DFT results

At the PBEsol on r2SCAN geometries level, an added Li atom in a-In2O3 (+1 charge state, Fermi level at the middle of the gap, averaged over supercells using the most stable site in each) (remark: not checked against measurements; a learned potential made the glass) shows a solution energy (against bulk Li) of -3.47 eV and a solution energy (against a free Li atom) of -5.15 eV.
According to DFT (r2SCAN), interstitial W in HfN in #225 (remark: not checked against measurements) has a solution energy (against bulk W) of 11.55 eV.
According to PBEsol on r2SCAN geometries, a Pt dopant on a Ni site in NiAl in #221 (element-rich limits at μ_i = μ_i(pure element) or where a vacancy formation energy reaches zero, other compounds neglected) (remark: not checked against measurements) has a solution energy (Ni-rich, Pt from bulk Pt) of -0.47 eV and a solution energy (Al-rich, Pt from bulk Pt) of -1.59 eV.
At the PBE0-D3(BJ) on r2SCAN+rVV10 geometries level, one HCl molecule in Si4O5N2 glass (lowest-energy solute site in one amorphous cell, centred 2.72 Å from the nearest atom of the solute-free host, minimum solute–host separation r(H–O) = 2.23 Å) (remark: not checked against measurements; a learned potential made the glass; for the intact gas, which may also react with the glass) shows a solution energy (from the free gas, negative if bound) of -0.18 eV.